- ordered Mg0.5Zn0.5S0.75Te0.25 (Cm, #8), (0 1 0)-oriented surface, 8.0-Å-thick slab: DFT-HSE06 mean nearest-neighbor separation 2.366 Å, separation of the film's two opposite outermost atomic planes 7.267 Å, separation of the closest pair of atoms 2.274 Å
- Ca2Pt2Pd2P3 (I-4m2), (100) surface, 8.2 Å film: optB88-vdW (remark: doubtful: it includes the strain energy of another functional's geometry) surface energy γ 1.39 J m-2
- MgCo3Al2, slab model of the (110) surface, approx. thickness 8 Å, Ga instead of the outermost Al: DFT-HSE06 magnetic moment per atom 0.74 Bohr magnetons per atom
- Y4SnN2S (P-6m2, #187), Te_S, 1/4 substitution: r2SCAN+SOC energy of substitution 2.71 eV
- cubic Sc2O3 (Ia-3), Lu substituting for Sc (site 1 of 2), 1 in 16: DFT-r2SCAN energy of substitution 0.18 eV
- Ag3Al5 (Cm), (010) surface, 5.8 Å film: PET-OMat-S (machine-learned potential) surface energy γ 0.84 J m-2
- Sr2CaAu2 (P4/mbm, #127): DFT-HSE06 mean density of states in a window of roughly ±0.2 eV centred on EF 0.546 states/eV per atom
- PdNi2Ge2 (Pm, #6), (0 1 0)-oriented surface, 12.9-Å-thick slab: vdW-DF3-opt2 mean density of states in a window of roughly ±0.2 eV centred on EF 0.500 states/eV per atom